According to HSE06, Fe on Ti's site in rutile TiO2 (P42/mnm) (net spin 4 μB at charge +2 and 3 μB at charge +1) (remark: one charge is never the lowest (negative U); the spin is unsure; depends on the cell's size; from an extrapolated curve; such barriers missed their lab check, and real ones can be far lower) has a ΔE_b for e⁻ capture (Marcus), initial charge state +2 of 1.37 eV. At the r2SCAN level, diffusive transport of tungsten in the bulk of rhodium (remark: this method missed its lab check) shows an energy difference between substitutional W and the most stable state of W there of 0.00 eV and an energy of the W_Rh–V_Rh pair relative to the most stable W state there of 1.73 eV. According to r2SCAN, an O atom (bonded to 1 Ga and 3 Zn; 2.73 Å from the defect) (the higher in coupling of 2 such) at an O vacancy (charge +2; the missing O was bonded to 2 Ga and 2 Zn; nearest metals Ga at 1.8 Å, Ga at 2.0 Å, Zn at 2.1 Å, Zn at 2.6 Å and Zn at 3.4 Å) in amorphous GaZnO_x (Ga/Zn = 1/1) (remark: such values missed their lab check; a learned potential made the glass) has a ¹⁷O quadrupole coupling constant (C_Q) of -2.56 MHz and an EFG tensor asymmetry of 0.80. According to r2SCAN, interstitial oxygen diffusion in niobium disilicide (NbSi2) (P6_222, hexagonal) (at the highest-energy saddle point for 3D diffusion, O coordinated by 2 Si and 1 Nb) has a nearest O–Si separation of 1.70 angstrom, a nearest O–Nb separation of 2.03 angstrom, a separation of the oxygen atom from the closest ideal O-neighboring silicon lattice site of 1.43 angstrom and an O jump distance of 3.08 angstrom. According to r2SCAN, an additional rhodium atom in the amorphous Si2N2O matrix (charge state -1, averaged over the lowest-energy site in each cell) (remark: this method missed its lab check; a learned potential made the glass) has a shortest interatomic distance from Rh of 2.13 angstrom. According to HISS, interstitial O near the interface of SiO2 on the polar faces of Al0.25Ga0.75N (0.3 Å into the amorphous SiO2 from interface 2, the N face, (000-1), of Al0.25Ga0.75N against SiO2, bonded to 1 Ga + 1 O + 1 Si at charge +2, bonded to 1 Ga + 1 Si at charge -2) (remark: one site in one model; a metastable level in HSE06; not converged with the cell's size; an unsure charge correction; its depth differs with its charge; the same calculation in HSE06 missed its lab check) has a -1/-2 trap level above the Al0.25Ga0.75N valence band edge of 1.43 eV. According to r2SCAN, Zn substituting for Al at the Σ5 (310)[001] symmetric tilt grain boundary in θ-CuAl2 (substituting for Al 2.3 Å from the boundary plane, one solute atom per 0.91 nm²) (remark: not checked against measurements) has an E_seg vs. substitutional solute in bulk CuAl2 (E_seg < 0: segregation favored) of -0.08 eV. According to r2SCAN+rVV10, restructured low-cristobalite SiO2(101) carrying NH2, after exchanging 1.2 NH2 nm⁻² for F (1.63 nm² surface cell) (remark: the surface is metastable, as it has a lower form) has a highest occupied energy level in the top half of the slab with respect to vacuum of -6.14 eV and a conduction band minimum of the slab's upper half relative to vacuum of -0.80 eV. At the rev-vdW-DF2 level, an ordered monolayer of the thiol C6HF5S (R-SH → RS* + ½ H2, R = pentafluorophenyl) on pristine RuAl(110) (Γ = 3.99 molecules nm⁻², 2/cell) (remark: this kind of calculation missed its lab check; r2SCAN+rVV10's magnetism here may be an artefact; a packing with broken molecules is lower, so the layer may not last) shows an adlayer thickness from the outermost atom of the uncoated surface to that of the adsorbates, disregarding hydrogen of 7.0 angstrom. According to r2SCAN+rVV10, a surface O atom (bonded to 2 H and Hf; donating 2 H bonds to O; 1.5 Å below the adsorbate-free surface's top heavy atom) beside adsorbed atomic S on amorphous HfO2 bearing 6.7 OH groups per square nanometer (0.84 nm⁻² coverage) (remark: one small patch, and a learned potential made the glass; a bond of the surface opens) has a d_min(O–H) of 0.98 angstrom, a largest bonded O–H distance of 1.01 angstrom, a d(O–Hf) of 2.18 angstrom and a H-to-acceptor separation in the shortest hydrogen bond donated to oxygen of 1.67 angstrom. At the ωB97X-D3(BJ) level, the gas-phase oxidative addition Mo(EtCp)2 + NH3 → MoH(EtCp)2(NH2) shows a q(Mo) (Hirshfeld, reactant 1) of 0.36 e, an internuclear distance of the reacting N–H bond in the second reactant of 1.01 angstrom, a Mayer bond order in reactant 2 of the N–H bond involved in the reaction of 1.00 and a Hirshfeld atomic charge q(N) in the second reactant of -0.33 e. At the RPBE//r2SCAN+rVV10 level, the reaction Al(OiPr)2* + F* + iPrOH(g) → Al(OiPr)3* + HF(g) at a top Al atom (originally bonded to 3 F and 3 O) on fluorine-passivated α-Al2O3(0001) with 10.2 fluorine atoms per nm² (rebuilt surface geometry, in-plane cell area 1.37 nm²) (remark: not checked against measurements; the surface has many rebuilt forms, and lower ones may exist) shows a reaction energy of the ligand uptake step of 0.86 eV. According to PBEsol on HSE06 geometries, N on Ge's site next to interstitial O in diamond-cubic Ge (Fd-3m) (at the measured lattice, charge 0, spin 1/2, about C1 symmetry, nucleus: O with 2 Ge at 1.77 to 1.80 Å, part of the defect, 3.48 Å from the atom with the most spin) (remark: rough, as it's sensitive to the k-mesh) has a ¹⁷O isotropic hyperfine coupling constant of -3.85 MHz and an anisotropic part b of the ¹⁷O hyperfine interaction (A∥ = a_iso + 2b) of -0.74 MHz. At the PBEsol ΔSCF on r2SCAN+rVV10 geometries level, a surface N atom (bonded to 2 H and Al, and to Sn of the adsorbate; donating an H bond to N; level with the adsorbate-free surface's top heavy atom) beside the adsorbed product of the step N-H* + Sn(NMe2)4 → N-Sn(NMe2)3* + HNMe2 on AlN(10-10) with one NH2 on each surface Al atom and one H on each surface N atom (1.08 nm⁻² coverage) (remark: its lab check passed, but had no case like this; the product may have lower forms) shows a N 1s binding energy (referenced to the vacuum level of the adsorbate-free surface, calibrated to one measured line) of 402.05 eV and a N 1s BE shift from the substrate signal of 1.11 eV. According to PBE0-D3(BJ)//ωB97X-D3(BJ), the gas-phase oxidative-addition pathway from RhCl(CO)2 + Cl2 to RhCl3(CO)2 (remark: the same calculation in ωB97M-V missed its lab check on transition metals' reaction enthalpies) has a 298 K reaction enthalpy of -141.7 kJ mol⁻¹. At the r2SCAN-D4//ωB97X-D3(BJ) level, the gas-phase oxidative addition WCp2 + H2S → WHCp2(SH) (remark: the same calculation in ωB97M-V missed its lab check on activation energies; part of the path wasn't followed, so the barrier may be higher; strong spin-orbit coupling is left out) shows an enthalpy of activation at 298 K (triplet pathway, from separated reactants) of 8.2 kJ mol⁻¹. At the HSE06 level, the bismuth-vacancy pair (BiSi–VSi) in diamond cubic silicon (Fd-3m, cubic) (charge +1, spin 1, about Cs symmetry, nucleus: Bi with 3 Si at 2.74 to 2.77 Å, part of the defect, 3.31 Å from the atom with the most spin) (remark: the ground state is unsure) shows an atomic spin population (Voronoi partitioning) of 0.042 electrons, an integrated s spin density inside the atomic PAW sphere of 0.052 electrons, a PAW-sphere p spin population of the atom of -0.029 electrons and a N_d↑ − N_d↓ in the atom's PAW sphere of 0.013 electrons. At the HSE06 on r2SCAN geometries level, an O atom (bonded to 3 In and 1 Zn; 3.97 Å from the defect) at interstitial H (charge -1; as a hydroxyl; nearest metals In at 2.4 Å, In at 2.5 Å, Zn at 2.6 Å, In at 2.7 Å and In at 2.8 Å) in amorphous In-Zn oxide (In:Zn = 2:1) (remark: such values missed their lab check; a learned potential made the glass; it may ionize in a larger cell; metals trap two of the electrons, and in HSE06 such forms are almost never as stable as charge +1; includes a lasting rearrangement of the glass; the sign means little, as η is near 1) shows a ¹⁷O quadrupole coupling constant (C_Q) of -2.77 MHz. At the rev-vdW-DF2 level, Si(CH3)3(OH)(ads) → Si(CH3)2(OH)(ads) + CH3(ads) on W(110) (remark: not checked against measurements) shows a surface reaction energy ΔE, each adsorbate in its own cell of -1.02 eV. At the HSE06 level, P42/nmc-phase Hf0.25Zr0.75O2 whose cation sites are 6.25% Mg and whose O sites are 3.12% vacant, the vacancies compensating the dopant (relaxed lattice parameters and positions (zero stress), one Zr23Hf7Mg2O62 SQS, no configurational averaging) (remark: not checked against measurements; the tetragonal cell is distorted, and is tetragonal only on average) shows a calculated electronic band gap (counting any defect levels) of 5.7 eV. At the LAK on r2SCAN geometries level, an In atom (bonded to 6 O; 3.91 Å from the defect) at an O vacancy with one H 3.1 Å away (charge -1; as H on metal; the missing O was bonded to 4 In; the metals nearest to the vacant site are In at 1.7 Å, In at 1.9 Å, In at 2.2 Å, In at 3.1 Å and In at 3.7 Å) in a-In–Ga–Zn–O with cation ratio In:Ga:Zn = 10:1:1 (remark: such values missed their lab check, which had only other elements; a learned potential made the glass; it may ionize in a larger cell; metals trap two of the electrons, and in HSE06 such forms are almost never as stable as charge +1) shows an indium-115 quadrupolar coupling C_Q of 172 MHz. According to rev-vdW-DF2//r2SCAN+rVV10, GeH4 on a free-standing WS2 monolayer (non-dissociative adsorption, θ = 0.72 nm⁻²) (remark: not checked against measurements) has an electronic adsorption energy ΔE_ads, exothermic negative of -0.19 eV. According to transition-state theory with Eckart tunneling on ωB97M-V//ωB97X-D3(BJ), the gas-phase silylation Ti(N(CH3)2)2Cl2 + Si2H6 → Ti(N(CH3)2)(SiH3)Cl2 + SiH3N(CH3)2 (remark: not checked against measurements) has a high-pressure-limit log₁₀(reaction efficiency per collision) at 100 °C of -22.2, a high-pressure-limit log₁₀(reaction efficiency per collision) at 200 °C of -19.0, a high-pressure-limit log₁₀(reaction efficiency per collision) at 300 °C of -16.9 and a high-pressure-limit log₁₀(reaction efficiency per collision) at 400 °C of -15.4. According to PBE0-D4//rev-vdW-DF2, solid C12H24B2O4 (SMILES CC1(C)OB(B2OC(C)(C)C(C)(C)O2)OC1(C)C) (disordered molecular crystal modeled as ordered, space group P21/c, 2 formula units in the primitive cell) (remark: the same calculation in rev-vdW-DF2 missed its lab check on differences between like compounds) has a sublimation energy at 0 K without ZPE of 92.3 kJ mol⁻¹, a molar enthalpy of sublimation at T = 298 K of 88.2 kJ mol⁻¹ and a D4 contribution to ΔE_sub (static) of 98.1 kJ mol⁻¹. According to binary-encounter-Bethe (BEB) theory on Hartree-Fock orbitals with an ωB97M-V threshold, gaseous ZnF(NH2) (name: amidofluorozinc) (remark: this method missed its lab check) has a total electron ionization (EI) cross-section maximum of 6.14 Å². According to HSE06+D3(BJ)//r2SCAN+rVV10, a 4-atom In cluster on the bare InP(110) surface (unreacted with the surface) (remark: the same calculation in r2SCAN+rVV10 missed its lab check; the heaped form may be barely stable, or a saddle; the flat form isn't level) has an E(heaped or upright) − E(flat-lying) of 1.04 eV. According to r2SCAN with half a core hole, an O atom (of a hydroxyl; neighbours Ga at 1.87 Å (which has 5 O), In at 2.18 Å (6 O); H at 0.984 Å; 0.98 Å from the defect) at interstitial H (charge +1; as a hydroxyl; nearest metals Ga at 2.5 Å, Ga at 2.6 Å, In at 2.7 Å, Ga at 2.7 Å and In at 2.9 Å) in amorphous InGaO_x (In/Ga = 1/2) (broadening of 1 eV, energy axis shifted so the ZnO peak matches experiment) (remark: not checked against measurements; a learned potential made the glass; includes a lasting rearrangement of the glass) has an oxygen K-edge photoabsorption cross section at peak 1 of 3 of 0.72 Mb, a σ_peak (O K-edge, 2nd of 3 peaks) of 1.35 Mb and a maximum cross-section of the 3rd of 3 peaks in the O K-edge absorption spectrum of 1.07 Mb. According to PBE0-D3(BJ)//ωB97X-D3(BJ), the product complex of the vapor-phase ligand redistribution WH3Cl2 + AlH3 → WH4Cl + AlH2Cl (total electron spin 1/2) (remark: not checked against measurements; strong spin-orbit coupling is left out) has an enthalpy relative to the separated reactants at 298 K of -203.4 kJ mol⁻¹. At the rev-vdW-DF2 level, the formation of TaBr4* and an adsorbed nitrogen atom from TaNBr4* on nitrogen-terminated ε-TaN(10-11) (remark: this method puts whole depositions too far uphill) shows a surface reaction energy ΔE, each adsorbate in its own cell of 0.29 eV. According to r2SCAN, Si_B-doped cubic BN (F-43m) at 1.56% B-site occupancy (1.3×10^21 cm^-3) (regularly spaced neutral dopants, constrained to the pristine r2SCAN cell, no SO coupling) (remark: the same calculation in HSE06 missed its lab check) has a Fermi level relative to the valence band maximum of 5.339 eV, a conduction-electron optical mass m_opt of 0.420 m₀ and an ω_p (unscreened) of 2.09 eV. According to binary-encounter-Bethe (BEB) theory on G0W0 levels//ωB97X-D3(BJ), gaseous La(OH)(OEt)2 (name: diethoxo(hydroxo)lanthanum) (remark: not checked against measurements) has a total electron ionization (EI) cross-section maximum of 24.3 Å² and an electron ionization (EI) cross-section peak energy of 77 eV. According to PBEsol, the band of the rock of CH3 bonded to Pt (the higher in wavenumber of 2 such; one mode per cell) at the reacting site after the step Pt(MeCp)Me3 → Pt(MeCp)Me2* + Me* on bare Mo(110) (1.1 nm² cell) (remark: not checked against measurements; other bonds also changed, which the equation doesn't show; the product may have lower forms) has an I_IR per cell (E ⊥ surface) of 0.1 km/mol.